Calculated properties

Calculations on Mg5Tl2 in Ibam (r2SCAN structure, axes c < a < b) with r²SCAN + Boltzmann transport with a constant mean free path (remark: this method missed its lab check; the bands' parts of the mean Hall coefficient nearly cancel, so unequal scattering could change even its sign) yield an apparent carrier concentration from the magnitude of the mean Hall coefficient at 295 K of 18.7 ×10²² cm⁻³ and a Hall mobility at 295 K divided by the mean free path in nm of 0.205 cm²/(V s).
Calculations on the reaction Ir(EtCp)(cod)* → Ir(cyclo[C(CHCH3)CHCHCHCH])(cod)* + H* on Si-terminated IrSi(011) (axes b < a < c) (cod: 1,5-cyclooctadiene) with RPBE//rev-vdW-DF2 (remark: the barrier may be too low, as DFT didn't follow the whole path; the barrier may be far too high, as the path may not begin at the reactant's lowest pose; the reactant is unbound in this method, so this means little) yield a forward activation barrier from the adsorbed reactant of 0.35 eV.
Calculations on the splitting of an adsorbed O2 molecule into 2 O adatoms on Cl-precovered Rh(111), Cl coverage 6.0 nm⁻² (1.01 nm² cell) with RPBE//rev-vdW-DF2 (remark: not checked against measurements) yield a reaction energy with each species adsorbed separately of -1.89 eV.
Calculations on an O atom (bonded to 1 In, 2 Ga and 1 Zn; 3.73 Å from the defect) at interstitial H (charge -1; as a hydroxyl; nearest metals Zn at 2.4 Å, Zn at 2.5 Å, Zn at 2.6 Å, In at 3.3 Å and Ga at 3.4 Å) in low-density amorphous InGaZnO4 (5.53 g/cm³) with DFT (r2SCAN) (remark: such values missed their lab check; a learned potential made the glass; it may ionize in a larger cell; metals trap two of the electrons, and in HSE06 such forms are almost never as stable as charge +1; includes a lasting rearrangement of the glass) yield an electric quadrupole coupling constant C_Q of the O-17 nucleus of 2.67 MHz and a η_Q of 0.46.
Calculations on an O atom (bonded to 3 In at 2.05 to 2.12 Å) in amorphous InGaZnO_x (In/Ga/Zn molar ratio 4/2/3) (defect-free, quenched sample 3) with r²SCAN with semicore states (remark: such values missed their lab check; a learned potential made the glass) yield an electric quadrupole coupling constant C_Q of the O-17 nucleus of 4.53 MHz.
Calculations on an O vacancy in amorphous In-Ga oxide (In:Ga = 2:1) (mean over O sites bonded to 3 In + 1 Ga) with DFT (r2SCAN) (remark: a learned potential made the glass; not checked against measurements) yield a relative energy with respect to the average oxygen site, charge +2 of 0.02 eV.
Calculations on dissociative electron capture by gaseous Ni(O)H to give NiH⁻ and atomic oxygen with ωB97M-V//ωB97X-D3(BJ) (remark: not checked against measurements; a ground state's spin is unsure) yield a 0 K thermochemical threshold energy of 2.51 eV.
With LAK on r²SCAN geometries, we obtain for a Ga atom (neighbours O at 1.83, 1.86, 1.86 and 1.87 Å; nearest metal Zn at 2.90 Å; 2.58 Å from the defect) at interstitial H (charge 0; as H on metal; nearest metals Zn at 1.7 Å, Zn at 2.4 Å, Ga at 2.6 Å, Zn at 2.9 Å and Ga at 3.0 Å) in amorphous oxide of Ga and Zn in the atomic ratio 1:1 (remark: a learned potential made the glass; this form is never the stable one in HSE06) a s-orbital spin population in the atom's PAW sphere of -0.001 electrons, a p spin population ρ_p inside the atom's PAW sphere of -0.002 electrons and a d-projected spin population within the atomic PAW sphere of 0.000 electrons.
Calculations on the Ru_Zn defect in B4 zinc oxide (charge +3, spin 1/2, about Cs symmetry, nucleus: O with 1 Ru at 2.01 Å and 3 Zn at 2.06 to 2.08 Å, 2.01 Å from the atom with the most spin) with r²SCAN on HSE06 geometries (remark: in a test radical the isotropic part was over 25% off the all-electron value) yield an a_iso(¹⁷O) of -8.55 MHz and an anisotropic part b of the ¹⁷O hyperfine interaction (A∥ = a_iso + 2b) of -9.84 MHz.
With PBE0-D3(BJ)//ωB97X-D3(BJ), we obtain for the gas-phase dissociative ionization e⁻ + YEtCl2 → YCl2 + C2H5⁺ + 2 e⁻ (remark: not checked against measurements) a 0 K thermochemical threshold energy of 10.87 eV.
With PBEsol ΔSCF on r²SCAN+rVV10 geometries, we obtain for a Mo atom (in Cl4Mo; bonded to 4 Cl, and to O of the surface) of the adsorbed product of the step O-H* + MoCl5 → O-MoCl4* + HCl on hydroxylated α-Al2O3(0001) surface with 15.3 bridging OH groups per nm² (coverage 0.73 per nm²) (remark: not checked against measurements; the product may have lower forms; less sure, as electrons probably drifted into a level that the hole pulls down; about the mean of a spin-split line; functionals disagree widely; less sure for a transition metal in a compound) a core-level Mo 3d5/2 binding-energy shift (relative to Mo bonded to 6 C in gaseous hexacarbonylmolybdenum) of 0.67 eV.
Calculations on the reaction Ru(tmm)(CO)3 → Ru(tmm)(CO)2* + CO* (Ru(tmm)(CO)3 = tricarbonyl(trimethylenemethane)ruthenium) at a full inhibitor layer of CF3COOH (bound by CF3COOH → C2O2F3* + ½ H2; 6.3 per nm²) on Ru (0001), bare (1.57 nm² cell, gas at 10 Pa) with transition-state theory on r²SCAN+rVV10 (remark: not checked against measurements; a structure isn't fully relaxed; a surface atom is drawn up, over an unknown barrier; from a constrained structure, not a true saddle; its electronic state is in doubt; other bonds change too; the final products' energy is unknown; the inhibitors move aside, over an unknown barrier; the top may be a constrained point on the way into the layer; with estimated vibrations) yield a log10 of the net turnover frequency in s⁻¹ at 150 °C, neglecting competing reactions of -69.1, a log10 of the net turnover frequency in s⁻¹ at 250 °C, neglecting competing reactions of -56.1 and a log10 of the net turnover frequency in s⁻¹ at 350 °C, neglecting competing reactions of -47.3.
With r²SCAN ΔSCF on r²SCAN+rVV10 geometries, we obtain for an N atom (in C4H15HfN4; bonded to H, N and Hf; accepting an H bond from N) of the adsorbed product of the step N-Hf(NMe2)3* + N2H4 → N-Hf(NMe2)2(NHNH2)* + HNMe2 (earlier: Hf(NMe2)4 binds at N-H and loses NMe2 as HNMe2) on (0001) face of beta-Si3N4 bearing 6.0 NH2 and 6.0 NH species per square nanometre (coverage 0.67 per nm²) (remark: not checked against measurements; the product may have lower forms) a ΔBE(N 1s) vs. N bonded to 2 H and N in N2H4(g) of -3.95 eV, an initial-state N 1s CLS vs. N with 2 H and one N as nearest neighbors in N2H4 vapor of -1.50 eV and a relaxation contribution to the N 1s chemical shift, referenced to nitrogen bonded to 2 H and one N in the free N2H4 molecule of -2.45 eV.
With PBE0-D3(BJ)//ωB97X-D3(BJ), we obtain for the gas-phase ion-pair formation e⁻ + Zr(allyl)Cl3 → ZrCl3⁻ + allyl⁺ + e⁻ (remark: not checked against measurements; a ground state's spin is unsure) a 0 K thermochemical threshold energy of 9.58 eV.
Calculations on the reaction 2 IrAl(s) + Ir(CH2CHCH2)(CO)3(g) → Al2O3(s) + 3 Ir(s) + 19/4 C(s) + 5/4 CH4(g) with RPBE//rev-vdW-DF2 (remark: this method missed its lab check, putting depositions too far uphill) yield a reaction energy (electronic) of -6.90 eV, a free energy change of the reaction at 200 °C, 1 bar of each gas of -6.10 eV, a free energy change of the reaction at 300 °C, 1 bar of each gas of -5.93 eV and a free energy change of the reaction at 400 °C, 1 bar of each gas of -5.76 eV.
Calculations on the gas-phase dissociation Zn(iPr)2 → Zn(iPr) + iPr with ωB97M-V//ωB97X-D3(BJ) (remark: not checked against measurements) yield a D_0 of 2.52 eV.
With ωB97M-V with measured sublimation enthalpies and rev-vdW-DF2's formation energy of the solid, we obtain for TiSi(s) formation via TiI4(g) + 4/3 SiH3N(CH3)2(g) → TiSi(s) + 1/3 SiI4(g) + 4/3 HN(CH3)2(g) + 8/3 HI(g) (remark: this method missed its lab check) an enthalpy change of the reaction at 298 K of 0.96 eV.
With PBE0-D3(BJ)//ωB97X-D3(BJ), we obtain for the gas-phase dissociative ionization e⁻ + EtCOOH → CH2C(O)OH⁺ (rearranged) + CH3 + 2 e⁻ (parent molecule: propionic acid) a 0 K thermochemical threshold energy of 11.94 eV.
With r²SCAN+rVV10, we obtain for a free-standing (101) slab of tetragonal (P42/nmc) HfO2 with 6 cation layers (indexed on a 3.6 × 3.6 × 5.2 Å cell, 1×2 cell, bare, doped with 2 La for Hf and 1 O vacancy per 89 Å² cell, dopants in the outermost cation layer) (remark: not checked against measurements; the doped film is only metastable) a site-averaged lanthanum effective coordination number of 6.85, a mean distance from La to its bonded neighbours of 2.452 Å, a mean La Bader charge of 2.17 e, a La–La nearest-neighbour separation of 7.13 Å, a closest La-to-O-vacancy distance of 4.14 Å and a mean change of the bond vectors well away from the dopants of 0.15 Å.
With hybrid DFT (HSE06), we obtain for interstitial Mo in monoclinic HfO2 in P21/c (net spin 0 μB at charge +6 and 1 μB at charge +5) (remark: an unsure charge correction; such values missed their lab check) a lattice relaxation energy in charge state +6, starting from the relaxed structure of charge state +5 of 0.87 eV, a Huang–Rhys factor in charge state +6, starting from the geometry of charge state +5 of 21, a ħω_eff, charge state q = +6, along the +6/+5 configuration coordinate of 33 meV, a lattice relaxation energy in charge state +5, starting from the relaxed structure of charge state +6 of 0.93 eV, a Huang–Rhys factor in charge state +5, starting from the geometry of charge state +6 of 23 and a ħω_eff, charge state q = +5, along the +6/+5 configuration coordinate of 34 meV.
Calculations on gaseous GaF3 (name: gallium trifluoride) with binary-encounter-Bethe (BEB) theory on Hartree-Fock orbitals with an ωB97M-V threshold (remark: not checked against measurements; its ionization threshold is unsure) yield an ionization rate constant K_iz for Maxwellian electrons at T_e = 2 eV of 8.5e-18 m³/s, an ionization rate constant K_iz for Maxwellian electrons at T_e = 3 eV of 1.7e-16 m³/s, an ionization rate constant K_iz for Maxwellian electrons at T_e = 5 eV of 2.2e-15 m³/s and an ionization rate constant K_iz for Maxwellian electrons at T_e = 10 eV of 2e-14 m³/s.
With r²SCAN+rVV10, we obtain for the etch step *WCl3 + *Cl → WCl4(g) (the W is an adatom, and takes Cl from the terrace) on W(110) with 3.5 Cl per nm² on its terrace (1.13 nm² cell) (remark: not checked against measurements; a structure isn't fully relaxed; the open-shell product is less sure) a desorption energy of the gaseous reaction product of 5.54 eV.
With TASK on r²SCAN geometries, we obtain for SiGe (F-43m) with C on 6.25% of the Ge sites (1.5×10²¹ cm⁻³) (ordered alloy, periodic array of neutral dopants, at the undoped r2SCAN lattice, no spin-orbit coupling) (remark: the same calculation in HSE06 missed its lab check; other states lie between the host-like edges) a calculated dopant-induced band-gap change ΔE_g between host-derived band edges of -0.028 eV.
With DFT (r2SCAN), we obtain for an O atom (bonded to 2 Ga and 1 Zn; 3.11 Å from the defect) at interstitial H (charge -1; as H on metal; nearest metals Zn at 1.7 Å, Ga at 1.7 Å, Zn at 3.1 Å, Ga at 3.2 Å and Zn at 3.2 Å) in amorphous oxide of Ga and Zn in the atomic ratio 5:1 (remark: not checked against measurements; a learned potential made the glass; usually not the lowest form at this charge; includes a lasting rearrangement of the glass; without the cell's charged background, about 0.2 eV higher per unit of positive charge; with the core hole its sign may differ) an O 1s XPS binding energy shift (initial-state approximation) referenced to the mean of all O sites in the defect-free film of -0.24 eV and an initial-state O 1s core-level shift (CLS) from the same atom's binding energy in the pristine structure of -0.10 eV.
With r²SCAN + SOC, we obtain for CsCl-type ScPt (r2SCAN structure) (remark: the lattice has imaginary phonons at 295 K in one or more functionals) a ρ₀λ product (constant mean free path approximation) of 8.28 ×10⁻¹⁶ Ω m².
Calculations on the gas-phase ligand exchange Rh(CH2CHCH2)(CO)2 + Si2H6 → RhH(CO)2 + CH2CHCH2SiH2SiH3 with transition-state theory with Eckart tunneling on ωB97M-V//ωB97X-D3(BJ) (remark: not checked against measurements; a lower saddle may exist) yield a log10 of the high-pressure-limit rate constant (cm³ molecule⁻¹ s⁻¹) at 100 °C of -22.9, a log10 of the high-pressure-limit rate constant (cm³ molecule⁻¹ s⁻¹) at 200 °C of -20.9, a log10 of the high-pressure-limit rate constant (cm³ molecule⁻¹ s⁻¹) at 300 °C of -19.9 and a log10 of the high-pressure-limit rate constant (cm³ molecule⁻¹ s⁻¹) at 400 °C of -19.1.
Calculations on the Cu_As defect in arsenic triselenide in C2/m, No. 12 (on the 4i site with 6 Se neighbours at a mean 2.68 Å, in the growth that favours it most, with chemical potentials relative to the elements of -0.33 eV for Cu and -0.22 eV for As) with r²SCAN+rVV10 with HSE06 band edges (remark: a lower state may be missing; not checked against measurements) yield a formation energy at the VBM for charge state -3 of 2.87 eV and a formation energy at the VBM for charge state -4 of 3.50 eV.
With scalar-relativistic ωB97M-V, we obtain for a single gas-phase pair of neutral K and Xe atoms (lowest electronic state found, relative to the separate atoms) (remark: not checked against measurements) an interatomic potential at 2 Å of 8.936 eV, an interatomic potential at 2.2 Å of 4.880 eV, an interatomic potential at 2.4 Å of 2.632 eV, an interatomic potential at 2.6 Å of 1.410 eV, an interatomic potential at 2.8 Å of 0.757 eV and an interatomic potential at 3 Å of 0.414 eV.
Calculations on a single gas-phase pair of neutral Cl and Cd atoms (lowest electronic state found, classical scattering by the repulsive part of the potential, by centre-of-mass energy) with scalar-relativistic r²SCAN (remark: not checked against measurements) yield a MTCS at 100 eV of 4.02 Å², a MTCS at 300 eV of 2.44 Å² and a MTCS at 1000 eV of 1.31 Å².
Calculations on wurtzite GaN doped with 16.7% La on the cation sites ((0001) film at 0% biaxial strain, one quasi-random Ga40La8N48 cell, single domain) with r²SCAN+rVV10 (remark: this method missed its lab check) yield an effective piezoelectric coefficient d33,f of a clamped film along the film normal of 3.17 pm/V.
With r²SCAN molecular dynamics, we obtain for a primary Si recoil in silicon in Fd-3m, No. 227 (bonded to 4 Si, 144-atom cell at 0 K, kicked along [-0.46 -1 -0.53], 60° from pointing at a bonded neighbour, on a line that passes 0.8 Å from the Si atom 4.4 Å ahead, one trajectory after a recoil of 13.1 eV) an excess potential energy over the defect-free crystal at t = 3.57 fs of 0.63 eV, an excess potential energy over the defect-free crystal at t = 4.79 fs of 1.02 eV, an excess potential energy over the defect-free crystal at t = 7.28 fs of 1.92 eV, an excess potential energy over the defect-free crystal at t = 11.22 fs of 3.11 eV, an excess potential energy over the defect-free crystal at t = 16.85 fs of 4.08 eV and an excess potential energy over the defect-free crystal at t = 24.45 fs of 5.61 eV.
Calculations on the gas-phase reaction Li(NEt2) → Li + NEt2 with PBE0-D3(BJ) (remark: not checked against measurements) yield a bond dissociation enthalpy at 298 K of 229.2 kJ/mol and an entropy of reaction, ΔS_rxn (T = 298 K, P = 1 bar) of 121 J/(mol K).